DFT results

## wurtzite gallium nitride, Ru replacing Ga (Ru_Ga), charge 0, spin 1/2, about Cs symmetry, nucleus: Ga with 4 N at 1.94 to 1.95 Å, 3.24 Å from the atom with the most spin, mean of 2 alike
DD-PBE0 on HSE06 geometries results
⁶⁹Ga quadrupolar coupling constant C_Q: -2.71 MHz
net unpaired spin inside the atomic Voronoi polyhedron: 0.010 electrons